1. wurtzite-structure GaN containing 25 at.% calcium and 12.5 at.% tantalum relative to total cations, stress-free, one quasi-random Ga30Ca12Ta6N48 cell: HSE06 (remark: the same calculation in r2SCAN+rVV10 missed its lab check) ε_∞,⊥ 5.39, out-of-plane optical dielectric constant (parallel to c) 5.35
2. hydroxylated α-Al2O3(0001) with a bridging OH density of 15.3 nm⁻², band of the antisymmetric C-H stretch of CH3 bonded to N (the lower in wavenumber of 2 such; 2 modes per cell) at the reacting site after the step O-H* + SiMe2(NMe2)2 → O-SiMe2(NMe2)* + HNMe2, 1.4 nm² cell: r2SCAN+rVV10 (remark: not checked against measurements; the product may have lower forms) IR intensity per cell from the dynamic dipole normal to the surface 18 km/mol